DFT results

We ran AM05 on orthorhombic Ta₄Nb₄Pb in Imm2 (remark: doubtful: the cells may differ in a second way, such as a distortion that only some of them made, so their differences needn't come from the stated change) and found that its density of electronic states g(E) within roughly 0.4 eV on either side of the Fermi level is 0.952 states/eV per atom.
When a neutral Ti vacancy (site 1 of 3) in Ti3CrAl2C2 in P3m1 (32-atom cell) is calculated with r²SCAN, the density of electronic states g(E) within roughly 0.4 eV on either side of the Fermi level is 0.439 states/eV per atom, the spin polarization ratio near the Fermi energy is 13.26 % and the highest spin magnetic moment among all atomic sites is 1.889 μ_B.
When a neutral Nb vacancy (site 1 of 3) in Nb3WV2C6 in Pm (24-atom cell) is calculated with HSE, the density of electronic states g(E) within roughly 0.4 eV on either side of the Fermi level is 0.306 states/eV per atom.
When CoPt4Pd in P4/mmm is calculated with HSE, the density of electronic states g(E) within roughly 0.4 eV on either side of the Fermi level is 0.564 states/eV per atom, the spin polarization ratio near the Fermi energy is -32.92 % and the highest spin magnetic moment among all atomic sites is 2.398 μ_B.
When indium-site lead (12-fold site) in orthorhombic Rh₅In₆ in Immm (16.7% Pb-doped) is calculated with HSE, the density of electronic states g(E) within roughly 0.4 eV on either side of the Fermi level is 0.330 states/eV per atom.
When Nb substituting for Ti in L12 TiAl3 in Pm-3m (1 in 8) is calculated with GGA-PBEsol, the density of electronic states g(E) within roughly 0.4 eV on either side of the Fermi level is 0.562 states/eV per atom.
We ran rev-vdW-DF2 on tetragonal Sc₅PtNi₄ in P4/mmm and found that its density of electronic states g(E) within roughly 0.4 eV on either side of the Fermi level is 0.673 states/eV per atom.
We ran GGA-PBEsol on silver-site gold in monoclinic Ag₄Al in C2/m (1-in-24 replacement) and found that its density of electronic states g(E) within roughly 0.4 eV on either side of the Fermi level is 0.281 states/eV per atom.
We ran HISS on tin-site indium (6-fold site) in hexagonal LaRh₆Sn₄ in P-6m2 (12.5% In-doped) and found that its density of electronic states g(E) within roughly 0.4 eV on either side of the Fermi level is 0.316 states/eV per atom.
When a neutral Zr-on-Hf antisite in Hf2ZrPd9 in P4/mmm (24-atom cell) is calculated with optB88-vdW (remark: doubtful: the average over energy may be far from the value at the Fermi level itself, and can even change the other way), the density of electronic states g(E) within roughly 0.4 eV on either side of the Fermi level is 0.699 states/eV per atom.
We ran vdW-DF-C09 on tetragonal ScHfSb in P4/nmm and found that its density of electronic states g(E) within roughly 0.4 eV on either side of the Fermi level is 0.809 states/eV per atom.
We ran GGA-PBEsol on cubic PtPdNi₄ in F-43m and found that its density of electronic states g(E) within roughly 0.4 eV on either side of the Fermi level is 1.683 states/eV per atom, its spin polarization ratio near the Fermi energy is -53.01 % and its highest spin magnetic moment among all atomic sites is 0.679 μ_B.